LAK on r2SCAN geometries gives a Ga atom (bonded to 4 O; 3.86 Å from the defect) at interstitial H (charge -1; as a hydroxyl; nearest metals Ga at 2.5 Å, In at 2.7 Å, Ga at 2.8 Å, Ga at 3.0 Å and In at 3.1 Å) in amorphous In-Ga-O with In:Ga = 1:2 (remark: such values missed their lab check; a learned potential made the glass; metals trap two of the electrons, and in HSE06 such forms are almost never as stable as charge +1) a ⁷¹Ga quadrupolar coupling constant C_Q of 23.4 MHz.
LAK on r2SCAN geometries predicts that a Ga atom (bonded to 5 O; 2.77 Å from the defect) at interstitial H (charge +1; as a hydroxyl; nearest metals Ga at 2.4 Å, Ga at 2.4 Å, Ga at 2.8 Å, Zn at 3.0 Å and Ga at 3.1 Å) in amorphous In-Ga-Zn-O (In:Ga:Zn = 1:4:1) (remark: such values missed their lab check; a learned potential made the glass) has a ⁷¹Ga quadrupolar coupling constant C_Q of 18.0 MHz.